{"formula": "trigonal KMnPuBr6", "sg": "P-31c", "xc": "r2SCAN+U", "mean energy of the filled plutonium 5f states measured from the valence band edge [eV]": -0.57, "4p-projected electron count per Br site in the occupied bands": 5.5, "mean energy of the filled bromine 4p states measured from the valence band edge [eV]": -2.03}